compound	space group	case	method	compressive true stress σ_true at 0.8% compressive strain [GPa]	compressive true stress σ_true at 2% compressive strain [GPa]	compressive true stress σ_true at 4% compressive strain [GPa]	compressive true stress σ_true at 6% compressive strain [GPa]	compressive true stress σ_true at 8% compressive strain [GPa]	compressive true stress σ_true at 10% compressive strain [GPa]
hexagonal WC	P-6m2	WC-type phase, compressed in the [0001] direction under uniaxial stress conditions	PBEsol	7.41	19.2	40.4	63.9	89.4	117.5